{"formula": "perovskite BiO3Rh", "xc": "DFT (r2SCAN)", "K0 [GPa]": 194}
{"formula": "CdTlZr6", "sg": "Fm-3m", "xc": "DFT (r2SCAN)", "K0 [GPa]": 99}
{"formula": "CoSe4Zr2", "sg": "C2/m", "xc": "DFT (r2SCAN)", "K0 [GPa]": 69}
{"formula": "AlGaTe3", "sg": "Cc", "xc": "DFT (r2SCAN)", "K0 [GPa]": 26}